DFT results

| Crystal | Space group | System | Functional | Result |
|---|---|---|---|---|
| MoB3 | R-3m | +2.4% biaxial strain in the (0001) plane | CHGNet 0.3.0 (machine-learned potential) | lowest optical phonon at the zone centre (negative if imaginary) 120.2 cm⁻¹ |
| EuAgBi | P63mc | - | SevenNet-0 (machine-learned potential) | lowest optical phonon at the zone centre (negative if imaginary) 49.00 cm⁻¹ |
| Mg-Y-Zn-Ga compound MgYZn2Ga | I-4m2, tetragonal | - | DFT (r2SCAN) | lowest optical phonon at the zone centre (negative if imaginary) 99.10 cm⁻¹ |
| AsCu4P3Ra2 | Amm2, orthorhombic | - | PET-MAD-S 1.6 (machine-learned potential) | lowest optical phonon at the zone centre (negative if imaginary) 28.14 cm⁻¹ |
| Ag-Au-In compound AgAu5In2 | I4/mmm, tetragonal | - | PET-MAD-S 1.6 (machine-learned potential) | lowest optical phonon at the zone centre (negative if imaginary) 25.47 cm⁻¹ |
| S2SeSn4Te | P4mm, tetragonal | - | SevenNet-0 (machine-learned potential) | lowest optical phonon at the zone centre (negative if imaginary) -91.01 cm⁻¹ |
| indium aluminum nitride InAl3N4 | Amm2, orthorhombic | (001) biaxial strain, ε = -1.5% | DFT (r2SCAN) | lowest optical phonon at the zone centre (negative if imaginary) 129.3 cm⁻¹; mean lattice thermal conductivity at 300 K 91.47 W/(m K); mean lattice thermal conductivity at 300 K with a single isotope of each element 92.05 W/(m K) |
| magnesium cadmium zinc selenide Mg2Cd3ZnSe6 | P-4m2, tetragonal | - | PET-MAD-S 1.6 (machine-learned potential) | lowest optical phonon at the zone centre (negative if imaginary) 35.17 cm⁻¹; mean lattice thermal conductivity at 300 K 6.461 W/(m K); lattice thermal conductivity across the c axis at 300 K 7.143 W/(m K); lattice thermal conductivity along the c axis at 300 K 5.097 W/(m K); mean lattice thermal conductivity at 300 K with a single isotope of each element 6.669 W/(m K) |
| Rb3Ag3Sb2 | R-3m | - | DFT-PBEsol | lowest optical phonon at the zone centre (negative if imaginary) 41.53 cm⁻¹; mean electronic relative permittivity 8.185; long-wavelength refractive index (mean over directions) 2.861 |
| Cu4O4SSc4Se3 | P4mm, tetragonal | - | DFT (r2SCAN) | lowest optical phonon at the zone centre (negative if imaginary) 39.32 cm⁻¹ |
| CdSe4TeZn4 | Imm2, orthorhombic | P = 2 GPa | DFT-PBEsol | lowest optical phonon at the zone centre (negative if imaginary) 31.21 cm⁻¹ |
| Cd6SeTe5 | R3, rhombohedral | - | Stillinger-Weber (force field) | lowest optical phonon at the zone centre (negative if imaginary) 55.85 cm⁻¹ |